Computed values

Fe2 Ge2 La1 Ti1 (space group P-3m1, no. 164) by BEEF-vdW → formation energy -0.6 eV atom⁻¹
Hf5 W1 Zn2 (space group I4/mmm, no. 139) by MS-B86bl → formation energy 0.0 eV atom⁻¹